First-principles data

| Crystal | System | Method | Length of the new Ti-O bond in the product [Å] |
|---|---|---|---|
| anatase TiO2(001) with a terminal hydroxyl coverage of 4.7 OH/nm² | reaction O-Ti(OEt)3* + H2O → O-Ti(OH)(OEt)2* + EtOH (co-reactant's ligand exchange; following O-H* + Ti(OEt)4 → O-Ti(OEt)3* + EtOH; the grafted Ti is bonded to one O and one OH of the surface), surface cell area 1.28 nm² | r²SCAN+rVV10 | 1.81 |